Computed values

Task: estimate the binary-encounter-Bethe (BEB) theory on Hartree-Fock orbitals with an ωB97M-V threshold result for gaseous HfH(iPr)3 (name: hydridotriisopropylhafnium) (remark: not checked against measurements; Hartree-Fock's electronic state may differ from DFT's).
Answer: electron collisional ionisation rate coefficient in a Maxwellian plasma with kT_e = 2 eV 1.1e-15 m³/s, electron collisional ionisation rate coefficient in a Maxwellian plasma with kT_e = 3 eV 7.2e-15 m³/s, electron collisional ionisation rate coefficient in a Maxwellian plasma with kT_e = 5 eV 4.3e-14 m³/s and electron collisional ionisation rate coefficient in a Maxwellian plasma with kT_e = 10 eV 2.1e-13 m³/s

Q: What does LAK on r2SCAN geometries give for an In atom (bonded to 5 O; 3.69 Å from the defect) at an O vacancy (charge +2; the missing O was bonded to 2 In and 2 Ga; nearest metals In at 2.2 Å, Ga at 2.4 Å, In at 2.5 Å, Ga at 2.6 Å and Ga at 3.4 Å) in indium gallium oxide (amorphous, 3 In per 1 Ga) (remark: such values missed their lab check, which had only other elements; a learned potential made the glass; includes a lasting rearrangement of the glass; the sign means little, as η is near 1)?
A: The C_Q (e²qQ/h) of ¹¹⁵In is 182 MHz.

Q: What does r2SCAN+rVV10 give for the reaction [C5HF6O2]* + HfCl4 → Cl* + [C5HF6O2]HfCl3* at a full inhibitor layer of hexafluoroacetylacetone (enol) (bound by Hhfac → C5HO2F6* + ½ H2; 2.7 per nm²) on bare (111) face of copper (1.48 nm² cell) (remark: not checked against measurements; a higher saddle may lie on the way; the top may be a constrained point on the way into the layer)?
A: The energy of the transition state with respect to the separated reactants is 0.14 eV.

Q: What does harmonic transition-state theory on optB88-vdW//rev-vdW-DF2 give for the dissociation step SiH₃N(CH₃)₂(ad) → N(CH₃)₂(ad) + SiH₃(ad) on Ni/Si-terminated NiSi(111) precovered with 2.6 × 10¹⁴ Si atoms/cm² (1.16 nm² cell) (remark: the same calculation in rev-vdW-DF2 missed its lab check on clean surfaces' barriers; may be too fast, as any rise to the separated fragments isn't counted)?
A: The log10 of the rate constant of the forward reaction in s⁻¹ at 200 °C is 8.5, the log10 of the rate constant of the forward reaction in s⁻¹ at 300 °C is 9.2, the log10 of the rate constant of the forward reaction in s⁻¹ at 400 °C is 9.7 and the log10 of the reactive sticking coefficient at 300 °C is -1.2.

Q: What does HISS give for a V_O–S complex near the a-Al₂O₃/bixbyite In₂O₃(001) interface (0.1 Å into the amorphous Al2O3 from interface 1) (remark: one site in one model; a nearby site is lower; a lower state of another sort isn't counted; a lower structure may be missing; not checked against measurements)?
A: The energy required to remove the S atom to a free neutral atom at fixed defect charge +2 is 1.31 eV, the energy released on capturing an isolated sulfur atom from vacuum (EF − EV = 0 in bixbyite In₂O₃) is 1.31 eV and the S binding energy relative to the gas-phase atom (positive when bound, EF midway between the VBM and CBM of bixbyite In₂O₃) is 1.31 eV.

Q: What does r2SCAN+rVV10 give for polar o-HfO₂ co-doped on the cation sublattice with Lu (6.25%) and Ta (6.25%) (stress-free, one quasi-random Hf28Lu2Ta2O64 cell)?
A: The tr(ε^S)/3 (static, relative) is 21.4, the static dielectric constant along the long a axis at fixed strain is 19.1, the static relative permittivity εr along the b axis at constant strain is 23.4 and the static k value along the polar c axis at fixed strain is 21.6.

Q: What does r2SCAN give for interstitial C at the coincidence interface of C54 TiSi2(001) with bcc Ta(110) (most stable interstitial site, one solute atom per 1.18 nm², matched at 6:15 surface cells, rotated by 10.7°, Ta strained by 1.6% and 0.2%, with a the shortest axis and c the longest) (remark: not checked against measurements; an idealized interface, with no sites tried inside the Ta)?
A: The interstitial segregation energy with respect to bulk TiSi₂ (negative if segregation is exothermic) is -3.20 eV.

Q: What does PBEsol on r2SCAN geometries give for manganese diffusion via vacancies in dititanium nitride (P4₂/mnm, #136) (on Ti's site, paired with a vacancy of Ti) (remark: not checked against measurements)?
A: The Eb(solute–vacancy), with Eb > 0 for attraction is 0.30 eV.